Calculated properties

monoclinic As₅La₆Te (C2/m)
functional: PBEsol
ΔE_f: -1.58 eV atom⁻¹